{"formula": "WRu2Ga", "sg": "P4/mmm", "case": "(110) surface, 4.2 Å film", "xc": "DFT-r2SCAN", "specific surface energy [J/m^2]": 2.32}
{"formula": "(001)-oriented AlPtSc surface", "sg": "#62", "case": "film thickness 15.0 Å", "xc": "DFT-HSE06", "remark": "doubtful: it includes the strain energy of another functional's geometry", "specific surface energy [J/m^2]": 1.75}
{"formula": "(001)-oriented MoUC2 surface", "sg": "#62", "case": "film thickness 5.5 Å", "xc": "rVV10", "remark": "doubtful: it includes the strain energy of another functional's geometry", "specific surface energy [J/m^2]": 3.16}
{"formula": "(001)-oriented VMo2O6 surface", "sg": "#136", "case": "film thickness 12.5 Å", "xc": "DFT-r2SCAN", "remark": "doubtful: the cell's symmetry or starting geometry may have kept it from a lower structure", "specific surface energy [J/m^2]": 1.51}
{"formula": "(110)-oriented AlCo2W surface", "sg": "#123", "case": "film thickness 9.6 Å", "xc": "SOGGA", "remark": "doubtful: it includes the strain energy of another functional's geometry", "specific surface energy [J/m^2]": 3.20}
{"formula": "(110)-oriented AlIrTcTa surface", "sg": "#216", "case": "film thickness 13.1 Å", "xc": "DFT-PBEsol", "specific surface energy [J/m^2]": 2.90}
{"formula": "In3GaP4", "sg": "I-42m", "case": "(100) surface, 14.4 Å film", "xc": "DFT-HSE06", "specific surface energy [J/m^2]": 1.03}
{"formula": "(11-20)-oriented LaLi2NaP2 surface", "sg": "#164", "case": "film thickness 6.4 Å", "xc": "DFT-HSE06", "specific surface energy [J/m^2]": 0.98}
{"formula": "(010)-oriented Al2Ga2NP3 surface", "sg": "#8", "case": "film thickness 5.5 Å", "xc": "DFT-r2SCAN", "specific surface energy [J/m^2]": 0.96}
{"formula": "(010)-oriented V2MgSe4 surface", "sg": "#12", "case": "film thickness 6.8 Å", "xc": "DFT-PBEsol", "specific surface energy [J/m^2]": 0.63}
{"formula": "(100)-oriented PdRhLaSbAs surface", "sg": "#129", "case": "film thickness 4.5 Å", "xc": "DFT-r2SCAN", "specific surface energy [J/m^2]": 0.93}
{"formula": "(110)-oriented B2 IrSc surface", "case": "film thickness 9.0 Å", "xc": "DFT-PBEsol", "specific surface energy [J/m^2]": 2.02}
{"formula": "(110)-oriented Al4Cr surface", "sg": "#87", "case": "film thickness 9.1 Å", "xc": "DFT-PBEsol", "specific surface energy [J/m^2]": 1.65}
{"formula": "(110)-oriented Cu2LaF6 surface", "sg": "#12", "case": "film thickness 3.7 Å", "xc": "r2SCAN+D4", "specific surface energy [J/m^2]": 0.40}
{"formula": "(100)-oriented AlZnCa6 surface", "sg": "#139", "case": "film thickness 10.5 Å", "xc": "HSEsol", "remark": "doubtful: it includes the strain energy of another functional's geometry", "specific surface energy [J/m^2]": 0.58}
{"formula": "(11-20)-oriented AuEuAs surface", "sg": "#194", "case": "film thickness 8.8 Å", "xc": "HISS", "remark": "doubtful: it includes the strain energy of another functional's geometry", "specific surface energy [J/m^2]": 0.91}